{"compound": "monoclinic YScGa2N4", "space_group": "Cm", "method": "PBE", "calculated lowest direct band-gap energy E_dir [eV]": 1.292}
{"compound": "tetragonal CaSnO3", "space_group": "P4mm", "method": "GW (G0W0 from PBE)", "calculated lowest direct band-gap energy E_dir [eV]": 4.384}
{"compound": "moissanite-6H (SiC)", "system": "ε_[0001] = -1.5%, uniaxial", "method": "PBE", "calculated lowest direct band-gap energy E_dir [eV]": 3.149, "measured": "unstrained SiC (3C, F-43m): smallest direct gap = 6.0 eV (298 K)"}
{"compound": "Ge", "method": "HSE06", "calculated lowest direct band-gap energy E_dir [eV]": 0.601}
{"compound": "rhombohedral Al2PAs", "space_group": "R3m", "system": "(0001)-plane biaxial strain: +3%", "method": "GW (G0W0 from PBE)", "calculated lowest direct band-gap energy E_dir [eV]": 2.442}
{"compound": "rhombohedral RbAsF6", "space_group": "R-3", "system": "at p = 6 GPa", "method": "HSE06@PBE", "calculated lowest direct band-gap energy E_dir [eV]": 7.651}
{"compound": "Si3H", "system": "sheet, under an in-plane biaxial strain of -1%", "method": "BLYP", "calculated lowest direct band-gap energy E_dir [eV]": 1.537}
{"compound": "InGaSe2", "space_group": "I222", "system": "on the lattice of InGaTe2", "method": "GLLB-SC", "calculated lowest direct band-gap energy E_dir [eV]": 1.414}
{"compound": "tetragonal Sr2ZrSnO6", "space_group": "I4/m", "method": "optB88-vdW", "calculated lowest direct band-gap energy E_dir [eV]": 3.536}
{"compound": "cubic K2AgLuCl6", "space_group": "Fm-3m", "system": "at p = 4 GPa", "method": "HSE06+D3(BJ)-ATM", "calculated lowest direct band-gap energy E_dir [eV]": 5.631}
{"compound": "cubic Sr3PbF8", "space_group": "Pm-3m", "method": "rSCAN", "calculated lowest direct band-gap energy E_dir [eV]": 6.091}
{"compound": "brookite (TiO2)", "method": "HSE06", "calculated lowest direct band-gap energy E_dir [eV]": 3.780, "measured": "band gap = 3.0 eV (brookite)"}